When the (213) face of Ga3Mo2Ta7 [P4_2/mmc, tetragonal] is calculated with r2SCAN meta-GGA, the work function Φ is 4.07 eV.

When BiLaO2S [Cmcm, orthorhombic] is calculated with HSE06 hybrid DFT, the theoretical bandgap energy is 3.26 eV.

When Co2SnTeTi2 [P-4m2, tetragonal] is calculated with r²SCAN+rVV10, the bulk modulus B_0 is 153 GPa.

When the (20-21) surface of BaPt3Ge2 [P6/mmm] is calculated with r2SCAN meta-GGA (remark: perhaps lowered by a distortion), the surface energy σ is 0.47 J/m2.

We ran DD-r²SCANH with spin-orbit coupling on MoNb2O8 [P2_1/c, monoclinic] and found that its lowest direct band-to-band transition energy minus band gap in DD-r2SCANH is 0.00 eV.

When the (103) face of ordered IrGa0.75Al0.25 [P4/mmm, tetragonal] is calculated with r2SCAN meta-GGA, the work function Φ is 4.79 eV.

When Ti4CO2 [Cmmm] is calculated with r2SCAN meta-GGA, the mass density is 5.12 g/cm3, the decomposition energy (negative if stable) is 64 meV/atom, the cohesion energy is 6.48 eV/atom and the density of states at the Fermi level is 0.65 per eV per atom.

We ran r2SCAN meta-GGA on As11Si2 [P2/m, monoclinic] and found that its clamped-ion permittivity ε_∞ computed with the r2SCAN functional is 13.30.